DFT results

- TiCu2Cs2SiO6 [P2/c]: HSE theoretical band gap 2.73 eV